We ran r2SCAN+rVV10 on a single Au atom adsorbed at the B step edge (triangular microfacet) of Ru(0001) (remark: this method missed its lab check on barriers; the program warned about an electronic state; the slab's magnetism may be an artefact) and found that its hop barrier on the terrace at the top of the step is 0.123 eV, its interlayer hopping barrier Ea, upper step edge → lower terrace is 0.412 eV and its additional step-edge barrier for hopping down, taken as descent saddle energy minus terrace saddle energy is 0.315 eV. We ran RPBE on a single Mo adatom at an A step (with a square microfacet) of Al(111) (remark: the same calculation in r2SCAN+rVV10 missed its lab check on barriers; the adatom is metastable, as it's lower once it enters or rearranges the surface) and found that its hop barrier on the terrace at the top of the step is 0.212 eV, its activation energy for adatom hopping along the foot of the step is 0.540 eV, its interlayer hopping barrier Ea, upper step edge → lower terrace is 0.986 eV, its additional step-edge barrier for hopping down, taken as descent saddle energy minus terrace saddle energy is 0.644 eV, its interlayer diffusion barrier by the exchange (push-out) mechanism, from the upper step edge is 0.004 eV and its ES barrier for descent by exchange, E_saddle(step) − E_saddle(terrace) is -0.338 eV.